| Formula | Space group | Method | Net magnetic moment [μB/atom] |
|---|---|---|---|
| Y₂BaF₈ | C2/m | r2SCAN meta-GGA | 0.00 |
| CaCs₃H₅ | Immm | r²SCAN+rVV10 | 0.00 |
| AlHg₂Pd₂ | I4/mmm | r2SCAN meta-GGA | 0.00 |
| Al₃FeNbSc | P3̄m1 | r2SCAN meta-GGA | 0.14 |